DFT results

hybrid DFT (HSE06) run on tolovkite (IrSbS) (P213), (110)-oriented surface, top layer S, then Ir, from the bulk band edges finished: electron affinity χ = 3.53 eV
hybrid DFT (HSE06) run on MnF5 (P21), (021) surface, ending in F (out of MnF4) over half a plane of F, half a plane of F, Mn (out of MnF), half a plane of F and F, from the bulk band edges (remark: The electron affinity lies outside the usual range, so it may be wrong) finished: electron affinity χ = 9.35 eV
hybrid DFT (HSE06) run on Zr2Ru3Sb2 (R3m), (01-15) surface, ending in Zr over Ru and Sb, from the bulk band edges finished: electron affinity χ = 2.16 eV
hybrid DFT (HSE06) run on Sr2B2O5 (strontium pyroborate) (P21/c), (001)-oriented surface, top layer O, then O and B, from the bulk band edges finished: electron affinity χ = 0.68 eV